Calculated properties

monoclinic hafnium oxide [P2_1/c, no. 14], interstitial Mo (Mo_{i}) diffusion, path: the lowest for long-range travel along one line, charge +2 by r2SCAN meta-GGA (remark: a rival form or path lies close; the supercell may bias an open shell's anisotropy; not checked against measurements) → migration barrier at a hydrostatic volume change of -1.5% 3.087 eV, migration barrier at a hydrostatic volume change of +1.5% 2.700 eV, migration barrier at -2% biaxial strain in the (001) plane 3.166 eV, migration barrier at +2% biaxial strain in the (001) plane 2.549 eV, migration barrier at -1% strain under uniaxial stress along [100] 3.010 eV, migration barrier at +1% strain under uniaxial stress along [100] 2.765 eV
4H-silicon carbide, interstitial N (N_{i}) diffusion, path: the lowest for long-range travel within one plane, charge 0 by r2SCAN meta-GGA (remark: a rival form or path lies close; the supercell may bias an open shell's anisotropy; not checked against measurements) → migration barrier at a hydrostatic volume change of -1.5% 2.417 eV, migration barrier at a hydrostatic volume change of +1.5% 2.455 eV, migration barrier at -2% biaxial strain in the (001) plane 2.520 eV, migration barrier at +2% biaxial strain in the (001) plane 2.294 eV, migration barrier at -1% strain under uniaxial stress along [100] in the most favourable orientation 2.439 eV, migration barrier at +1% strain under uniaxial stress along [100] in the most favourable orientation 2.405 eV
α-titanium, diffusion of Ti-site Zr via Ti vacancies, path: the lowest for long-range travel by DFT (PBEsol) (remark: a rival form or path lies close; this method missed its lab check) → migration barrier at a hydrostatic volume change of -1.5% 0.611 eV, migration barrier at a hydrostatic volume change of +1.5% 0.632 eV, migration barrier at -2% biaxial strain in the (001) plane 0.547 eV, migration barrier at +2% biaxial strain in the (001) plane 0.672 eV, migration barrier at +1% strain under uniaxial stress along [100] in the most favourable orientation 0.618 eV
face-centered cubic aluminum, diffusion of Al-site Mo via Al vacancies, path: the lowest for long-range travel by DFT (PBEsol) (remark: this method missed its lab check) → migration barrier at a hydrostatic volume change of -1.5% 2.372 eV, migration barrier at a hydrostatic volume change of +1.5% 2.329 eV, migration barrier at -2% biaxial strain in the (111) plane in the most favourable orientation 2.315 eV, migration barrier at +2% biaxial strain in the (111) plane in the most favourable orientation 2.259 eV, migration barrier at -1% strain under uniaxial stress along [100] in the most favourable orientation 2.328 eV, migration barrier at +1% strain under uniaxial stress along [100] in the most favourable orientation 2.275 eV
zincite (zinc oxide), interstitial F (F_{i}) diffusion, path: the lowest for long-range travel within one plane, charge -1 by r2SCAN meta-GGA (remark: a rival form or path lies close; not checked against measurements) → migration barrier at a hydrostatic volume change of -1.5% 0.713 eV, migration barrier at a hydrostatic volume change of +1.5% 0.674 eV, migration barrier at -2% biaxial strain in the (001) plane 0.738 eV, migration barrier at +2% biaxial strain in the (001) plane 0.623 eV, migration barrier at -1% strain under uniaxial stress along [100] in the most favourable orientation 0.671 eV, migration barrier at +1% strain under uniaxial stress along [100] in the most favourable orientation 0.657 eV
α-cobalt, diffusion of Co-site Si via Co vacancies, path: the lowest for long-range travel within one plane by RPBE (remark: a rival form or path lies close; this method missed its lab check) → migration barrier at a hydrostatic volume change of -1.5% 0.707 eV, migration barrier at a hydrostatic volume change of +1.5% 0.653 eV, migration barrier at -2% biaxial strain in the (001) plane 0.760 eV, migration barrier at +2% biaxial strain in the (001) plane 0.600 eV, migration barrier at -1% strain under uniaxial stress along [100] in the most favourable orientation 0.659 eV, migration barrier at +1% strain under uniaxial stress along [100] in the most favourable orientation 0.654 eV
rutile germanium dioxide [P4_2/mnm, no. 136], interstitial Cl (Cl_{i}) diffusion, path: the lowest for long-range travel along one line, charge +1 by r2SCAN meta-GGA (remark: a rival form or path lies close; not checked against measurements) → migration barrier at a hydrostatic volume change of -1.5% 0.685 eV, migration barrier at a hydrostatic volume change of +1.5% 0.804 eV, migration barrier at -2% biaxial strain in the (001) plane 0.427 eV, migration barrier at +2% biaxial strain in the (001) plane 0.878 eV, migration barrier at -1% strain under uniaxial stress along [100] in the most favourable orientation 0.715 eV, migration barrier at +1% strain under uniaxial stress along [100] in the most favourable orientation 0.783 eV
alpha-quartz SiO2 [P3221], Ga migration by the interstitial mechanism, path: the lowest for long-range travel along one line, charge +1 by r2SCAN meta-GGA (remark: not checked against measurements) → migration barrier at a hydrostatic volume change of -1.5% 0.041 eV, migration barrier at a hydrostatic volume change of +1.5% 0.038 eV, migration barrier at -2% biaxial strain in the (001) plane 0.050 eV, migration barrier at +2% biaxial strain in the (001) plane 0.035 eV, migration barrier at -1% strain under uniaxial stress along [100] in the most favourable orientation 0.023 eV, migration barrier at +1% strain under uniaxial stress along [100] in the most favourable orientation 0.016 eV
zinc-blende SiGe [F-43m, no. 216], interstitial Au (Au_{i}) diffusion, an ordered alloy, path: the lowest for long-range travel, charge +1 by r2SCAN meta-GGA (remark: a rival form or path lies close; not checked against measurements) → migration barrier at a hydrostatic volume change of -1.5% 0.396 eV, migration barrier at a hydrostatic volume change of +1.5% 0.445 eV, migration barrier at -2% biaxial strain in the (001) plane in the most favourable orientation 0.363 eV, migration barrier at +2% biaxial strain in the (001) plane in the most favourable orientation 0.446 eV, migration barrier at -1% strain under uniaxial stress along [110] in the most favourable orientation 0.401 eV, migration barrier at +1% strain under uniaxial stress along [110] in the most favourable orientation 0.421 eV
periclase (magnesium oxide), interstitial B (B_{i}) diffusion, path: the lowest for long-range travel, charge -1 by r2SCAN meta-GGA (remark: the supercell may bias an open shell's anisotropy; not checked against measurements) → migration barrier at a hydrostatic volume change of -1.5% 3.097 eV, migration barrier at a hydrostatic volume change of +1.5% 3.023 eV, migration barrier at -2% biaxial strain in the (001) plane in the most favourable orientation 2.849 eV, migration barrier at +2% biaxial strain in the (001) plane in the most favourable orientation 2.673 eV, migration barrier at -1% strain under uniaxial stress along [110] in the most favourable orientation 3.026 eV, migration barrier at +1% strain under uniaxial stress along [110] in the most favourable orientation 2.896 eV
θ-alumina [C2/m, no. 12], interstitial As (As_{i}) diffusion, path: the lowest for long-range travel along one line, charge -1 by r2SCAN meta-GGA (remark: a rival form or path lies close; not checked against measurements) → migration barrier at a hydrostatic volume change of -1.5% 0.170 eV, migration barrier at a hydrostatic volume change of +1.5% 0.339 eV, migration barrier at +2% biaxial strain in the (001) plane 0.625 eV, migration barrier at -1% strain under uniaxial stress along [100] 0.207 eV, migration barrier at +1% strain under uniaxial stress along [100] 0.297 eV
monoclinic ZrO2 [P21/c], C migration by the vacancy mechanism, path: the lowest for long-range travel along one line, on O's site, paired with a vacancy of O, charge 0 by r2SCAN meta-GGA (remark: a rival form or path lies close; not checked against measurements) → migration barrier at a hydrostatic volume change of -1.5% 2.843 eV, migration barrier at a hydrostatic volume change of +1.5% 2.373 eV, migration barrier at +2% biaxial strain in the (001) plane 2.633 eV, migration barrier at -1% strain under uniaxial stress along [100] 2.819 eV, migration barrier at +1% strain under uniaxial stress along [100] 2.399 eV
Mo [Im-3m], He migration by the interstitial mechanism, path: the lowest for long-range travel by DFT (PBEsol) (remark: this method missed its lab check) → migration barrier at a hydrostatic volume change of -1.5% 0.073 eV, migration barrier at a hydrostatic volume change of +1.5% 0.061 eV, migration barrier at -2% biaxial strain in the (110) plane in the most favourable orientation 0.057 eV, migration barrier at +2% biaxial strain in the (110) plane in the most favourable orientation 0.023 eV, migration barrier at -1% strain under uniaxial stress along [100] in the most favourable orientation 0.065 eV, migration barrier at +1% strain under uniaxial stress along [100] in the most favourable orientation 0.055 eV
hexagonal close-packed ruthenium, diffusion of Ru-site Ti via Ru vacancies, path: the lowest for long-range travel by DFT (PBEsol) (remark: a rival form or path lies close; this method missed its lab check) → migration barrier at a hydrostatic volume change of -1.5% 2.389 eV, migration barrier at a hydrostatic volume change of +1.5% 2.274 eV, migration barrier at -2% biaxial strain in the (001) plane 2.456 eV, migration barrier at +2% biaxial strain in the (001) plane 2.154 eV, migration barrier at -1% strain under uniaxial stress along [100] in the most favourable orientation 2.302 eV, migration barrier at +1% strain under uniaxial stress along [100] in the most favourable orientation 2.262 eV
osbornite (titanium nitride), diffusion of Ti-site W via Ti vacancies, path: the lowest for long-range travel by DFT (PBEsol) (remark: a rival form or path lies close; not checked against measurements) → migration barrier at a hydrostatic volume change of -1.5% 4.879 eV, migration barrier at a hydrostatic volume change of +1.5% 4.482 eV, migration barrier at +2% biaxial strain in the (001) plane in the most favourable orientation 3.909 eV, migration barrier at -1% strain under uniaxial stress along [100] in the most favourable orientation 4.591 eV, migration barrier at +1% strain under uniaxial stress along [100] in the most favourable orientation 4.525 eV
hexagonal lanthanum oxide [P-3m1, no. 164], interstitial F (F_{i}) diffusion, path: the lowest for long-range travel within one plane, charge -1 by r2SCAN meta-GGA (remark: not checked against measurements) → migration barrier at a hydrostatic volume change of -1.5% 1.491 eV, migration barrier at a hydrostatic volume change of +1.5% 1.022 eV, migration barrier at -2% biaxial strain in the (001) plane 1.035 eV, migration barrier at +2% biaxial strain in the (001) plane 1.411 eV, migration barrier at -1% strain under uniaxial stress along [100] in the most favourable orientation 1.188 eV, migration barrier at +1% strain under uniaxial stress along [100] in the most favourable orientation 1.232 eV
wurtzite aluminum nitride, diffusion of Al-site Hf via Al vacancies, path: the lowest for long-range travel, charge -2 by r2SCAN meta-GGA (remark: a rival form or path lies close; not checked against measurements) → migration barrier at a hydrostatic volume change of -1.5% 3.068 eV, migration barrier at a hydrostatic volume change of +1.5% 2.938 eV, migration barrier at -2% biaxial strain in the (001) plane 2.776 eV, migration barrier at +2% biaxial strain in the (001) plane 3.085 eV, migration barrier at -1% strain under uniaxial stress along [100] in the most favourable orientation 2.964 eV, migration barrier at +1% strain under uniaxial stress along [100] in the most favourable orientation 3.024 eV
wurtzite gallium nitride, interstitial S (S_{i}) diffusion, path: the lowest for long-range travel within one plane, charge 0 by r2SCAN meta-GGA (remark: a rival form or path lies close; not checked against measurements) → migration barrier at a hydrostatic volume change of -1.5% 1.197 eV, migration barrier at a hydrostatic volume change of +1.5% 1.217 eV, migration barrier at -2% biaxial strain in the (001) plane 1.280 eV, migration barrier at +2% biaxial strain in the (001) plane 1.178 eV, migration barrier at -1% strain under uniaxial stress along [100] in the most favourable orientation 1.233 eV, migration barrier at +1% strain under uniaxial stress along [100] in the most favourable orientation 1.211 eV
diamond cubic Si [Fd-3m], H migration by the interstitial mechanism, path: the lowest for long-range travel, charge -1 by r2SCAN meta-GGA (remark: this method missed its lab check) → migration barrier at a hydrostatic volume change of -1.5% 0.394 eV, migration barrier at a hydrostatic volume change of +1.5% 0.413 eV, migration barrier at -2% biaxial strain in the (001) plane in the most favourable orientation 0.365 eV, migration barrier at +2% biaxial strain in the (001) plane in the most favourable orientation 0.383 eV, migration barrier at -1% strain under uniaxial stress along [110] in the most favourable orientation 0.378 eV, migration barrier at +1% strain under uniaxial stress along [110] in the most favourable orientation 0.377 eV
C [Fd-3m], Fe migration by the interstitial mechanism, path: the lowest for long-range travel, charge +1 by r2SCAN meta-GGA (remark: a rival form or path lies close; this method missed its lab check) → migration barrier at a hydrostatic volume change of -1.5% 1.430 eV, migration barrier at a hydrostatic volume change of +1.5% 1.301 eV, migration barrier at -2% biaxial strain in the (001) plane in the most favourable orientation 1.534 eV, migration barrier at +2% biaxial strain in the (001) plane in the most favourable orientation 1.179 eV, migration barrier at -1% strain under uniaxial stress along [110] in the most favourable orientation 1.538 eV, migration barrier at +1% strain under uniaxial stress along [110] in the most favourable orientation 1.557 eV
cubic boron arsenide [F-43m, no. 216], interstitial Cl (Cl_{i}) diffusion, path: the lowest for long-range travel, charge +1 by r2SCAN meta-GGA (remark: not checked against measurements) → migration barrier at a hydrostatic volume change of -1.5% 1.642 eV, migration barrier at a hydrostatic volume change of +1.5% 1.592 eV, migration barrier at -2% biaxial strain in the (001) plane in the most favourable orientation 1.317 eV, migration barrier at +2% biaxial strain in the (001) plane in the most favourable orientation 1.418 eV, migration barrier at -1% strain under uniaxial stress along [110] in the most favourable orientation 1.659 eV, migration barrier at +1% strain under uniaxial stress along [110] in the most favourable orientation 1.649 eV
cubic platinum [Fm-3m, no. 225], interstitial C (C_{i}) diffusion, path: the lowest for long-range travel by DFT (PBEsol) (remark: this method missed its lab check) → migration barrier at a hydrostatic volume change of -1.5% 1.082 eV, migration barrier at a hydrostatic volume change of +1.5% 1.079 eV, migration barrier at -2% biaxial strain in the (111) plane in the most favourable orientation 0.925 eV, migration barrier at +2% biaxial strain in the (111) plane in the most favourable orientation 0.799 eV, migration barrier at -1% strain under uniaxial stress along [100] in the most favourable orientation 1.041 eV, migration barrier at +1% strain under uniaxial stress along [100] in the most favourable orientation 1.065 eV
c-boron nitride, interstitial F (F_{i}) diffusion, path: the lowest for long-range travel, charge +1 by r2SCAN meta-GGA (remark: depends on the cell's size; not checked against measurements) → migration barrier at a hydrostatic volume change of -1.5% 1.514 eV, migration barrier at a hydrostatic volume change of +1.5% 1.338 eV, migration barrier at -2% biaxial strain in the (001) plane in the most favourable orientation 1.440 eV, migration barrier at +2% biaxial strain in the (001) plane in the most favourable orientation 1.146 eV, migration barrier at -1% strain under uniaxial stress along [110] in the most favourable orientation 1.413 eV, migration barrier at +1% strain under uniaxial stress along [110] in the most favourable orientation 1.396 eV
3C-gallium phosphide, interstitial F (F_{i}) diffusion, path: the lowest for long-range travel, charge -1 by r2SCAN meta-GGA (remark: not checked against measurements) → migration barrier at a hydrostatic volume change of -1.5% 1.111 eV, migration barrier at a hydrostatic volume change of +1.5% 1.107 eV, migration barrier at -2% biaxial strain in the (001) plane in the most favourable orientation 1.067 eV, migration barrier at +2% biaxial strain in the (001) plane in the most favourable orientation 1.046 eV, migration barrier at -1% strain under uniaxial stress along [110] in the most favourable orientation 1.077 eV, migration barrier at +1% strain under uniaxial stress along [110] in the most favourable orientation 1.063 eV
bixbyite In2O3 [Ia-3], Be migration by the interstitial mechanism, path: the lowest for long-range travel, charge +2 by r2SCAN meta-GGA (remark: a rival form or path lies close; not checked against measurements) → migration barrier at a hydrostatic volume change of -1.5% 1.567 eV, migration barrier at a hydrostatic volume change of +1.5% 1.738 eV, migration barrier at -2% biaxial strain in the (001) plane in the most favourable orientation 1.454 eV, migration barrier at +2% biaxial strain in the (001) plane in the most favourable orientation 1.611 eV, migration barrier at -1% strain under uniaxial stress along [110] in the most favourable orientation 1.553 eV, migration barrier at +1% strain under uniaxial stress along [110] in the most favourable orientation 1.649 eV
CaF2-type cobalt disilicide, diffusion of Si-site P via Si vacancies, path: the lowest for long-range travel by DFT (PBEsol) (remark: a rival form or path lies close; not checked against measurements) → migration barrier at a hydrostatic volume change of -1.5% 2.130 eV, migration barrier at a hydrostatic volume change of +1.5% 2.015 eV, migration barrier at -2% biaxial strain in the (001) plane in the most favourable orientation 1.947 eV, migration barrier at +2% biaxial strain in the (001) plane in the most favourable orientation 1.695 eV, migration barrier at -1% strain under uniaxial stress along [100] in the most favourable orientation 1.982 eV, migration barrier at +1% strain under uniaxial stress along [100] in the most favourable orientation 2.013 eV
wurtzite beryllium oxide [P6_3mc, no. 186], diffusion of O-site N via O vacancies, path: the lowest for long-range travel within one plane, charge +1 by r2SCAN meta-GGA (remark: a rival form or path lies close; not checked against measurements) → migration barrier at a hydrostatic volume change of -1.5% 2.584 eV, migration barrier at a hydrostatic volume change of +1.5% 2.531 eV, migration barrier at -2% biaxial strain in the (001) plane 2.520 eV, migration barrier at +2% biaxial strain in the (001) plane 2.595 eV, migration barrier at -1% strain under uniaxial stress along [100] in the most favourable orientation 2.466 eV, migration barrier at +1% strain under uniaxial stress along [100] in the most favourable orientation 2.524 eV
cubic Y2O3 [Ia-3], Cl migration by the interstitial mechanism, path: the lowest for long-range travel, charge -1 by r2SCAN meta-GGA (remark: a rival form or path lies close; not checked against measurements) → migration barrier at a hydrostatic volume change of -1.5% 1.943 eV, migration barrier at a hydrostatic volume change of +1.5% 1.882 eV, migration barrier at -2% biaxial strain in the (001) plane in the most favourable orientation 1.816 eV, migration barrier at +2% biaxial strain in the (001) plane in the most favourable orientation 1.821 eV, migration barrier at -1% strain under uniaxial stress along [110] in the most favourable orientation 1.952 eV, migration barrier at +1% strain under uniaxial stress along [110] in the most favourable orientation 1.966 eV